Task: estimate the r2SCAN+rVV10 result for CsLi2PbCl5 in P4/mmm.
Answer: calculated band gap 3.82 eV

Task: estimate the r2SCAN, of the electrons alone, at long wavelengths result for As1 Au1 K2 in Cmcm.
Answer: birefringence 0.704

Task: estimate the DFT (r2SCAN) result for Cs2BiH in Pnma.
Answer: volume 44.2 Å³ per atom

Q: What does DFT (r2SCAN) give for K1 Li1 Nb2 O6 in R3?
A: The energy of formation is -2.73 eV per atom.

When PbBi2S4 (galenabismuthite, Pnma) is measured, the density is 7.04 g/cm³ (298 K).
Q: What does DFT (r2SCAN) give for PbBi2S4 in R-3m?
A: The density is 6.60 g/cm³, the energy above competing phases is 21 meV/atom and the cohesive energy is 3.22 eV/atom.

Q: What does PET-OMAD, anharmonic (SCPH) (on a structure that the potential relaxed and DFT didn't) give for PbBr2 in I41/amd (temperature: 300)?
A: The lowest static frequency in the superlattice at 300 K by SCPH in a learned potential is 7 cm⁻¹, the static frequency of the softest mode that doubles the cell at 300 K by SCPH in a learned potential is 9 cm⁻¹, the anharmonicity σ at 300 K by SCPH in a learned potential is 0.44 and the vibrational free energy at 300 K by SCPH in a learned potential is -101.4 meV per atom.

Q: What does PBE, for the best-conducting or the mean polarisation give for Ba1 Cd2 Sr1 in Fm3̄m (wavelength: 633, thickness: 10)?
A: The energy of the lowest plasmon for the best-conducting or the mean polarisation is 7.68 eV.

Q: What does DFT (r2SCAN) give for Ag3 Cd1 La3 Mg2 in Amm2?
A: The net moment is 0.00 μB per atom.

Q: What does r2SCAN+rVV10 give for F1 N1 O3 Pb1 in Amm2?
A: The density is 5.79 g/cm³, the energy above competing phases is 24 meV/atom and the cohesive energy is 4.02 eV/atom.

Task: estimate the r2SCAN+D4 result for Br1 Cd2 Cl4 Li1 in P3m1.
Answer: lowest optical vibration at Γ 17 cm⁻¹, highest vibration at Γ, with the longitudinal shift 471 cm⁻¹ and least principal static permittivity 7.00

Task: estimate the DFT-PBEsol result for CsCl-type ScMg.
Answer: density 2.54 g/cm³ and states at Fermi level 1.29 per eV per atom

Task: estimate the DFT-PBEsol result for Lu2 Pt1 Rh3 in R3̄m.
Answer: density 13.95 g/cm³ and states at Fermi level 0.71 per eV per atom